Simulation summary

Within LAK on r2SCAN geometries, an O atom (bonded to 3 In and 1 Zn; 2.46 Å from the defect) at an O vacancy holding one H (charge -1; as H on metal; the missing O was bonded to 1 In, 1 Ga and 2 Zn; nearest metals Zn at 1.7 Å, Zn at 1.8 Å, Ga at 1.8 Å, In at 2.6 Å and Zn at 3.3 Å) in amorphous phase of InGaZnO₄ (270 K/ps quench) (remark: such values missed their lab check; a learned potential made the glass; it may ionize in a larger cell; metals trap two of the electrons, and in HSE06 such forms are almost never as stable as charge +1; the sign means little, as η is near 1) is found to have a quadrupole coupling C_Q of ¹⁷O of -2.36 MHz.